MoSn2 [P6222] was studied in LDA, where its cell volume per atom equals 18.7 Å^3/atom.
Within r²SCAN, Pb2FeTaO6 [Fm-3m] (remark: not the ground state) is found to have an a of 8.000 Å.